Calculations on Mg2ZnO3 [I4/mmm] with DFT (PBEsol) yield a cell parameter a of 2.997 Å, a lattice parameter c of 12.68 Å, a mass per unit volume of 4.721 g cm⁻³, a nearest-neighbor distance averaged over all atoms of 2.107 Å and a shortest nearest-neighbor distance of 2.098 Å.
Calculations on Al2CS [#160] with DFT (PBEsol) yield a cell volume per atom of 15.4 Å^3/atom.